DFT results

Task: estimate the DFT-HSE06 result for an O vacancy with added NH near the interface of amorphous SiO2 on amorphous InGaZnO4 (model 2) (3.2 Å into the amorphous InGaZnO4 from interface 1) (remark: one site in one model; shallow levels aren't counted; the passivant doesn't stay bonded at the defect; includes a wider rearrangement of the stack).
Answer: stable charge state q at EF = EV (amorphous InGaZnO4) 2 e and stable defect charge for the Fermi level at the bottom of the conduction band of amorphous InGaZnO4 0.00 e

Q: What does HISS give for an O vacancy with added NH near the interface of amorphous Al2O3 on amorphous InGaZnO4 (2.4 Å into the amorphous InGaZnO4 from interface 1) (remark: one site in one model; shallow levels aren't counted)?
A: The stable charge state q at EF = EV (amorphous InGaZnO4) is 2 e and the stable defect charge for the Fermi level at the bottom of the conduction band of amorphous InGaZnO4 is 0.00 e.

Q: What does TASK give for an O vacancy near the interface of amorphous HfO2 on amorphous InGaZnO4 (1.4 Å into the amorphous InGaZnO4 from interface 1, at a site bonded to 1 Ga + 2 Zn) (remark: one site in one model; shallow levels aren't counted; includes a wider rearrangement of the stack; the carrier is trapped on other atoms nearby; a lower structure may be missing)?
A: The stable charge state q at EF = EV (amorphous InGaZnO4) is 2 e and the stable defect charge for the Fermi level at the bottom of the conduction band of amorphous InGaZnO4 is 0.00 e.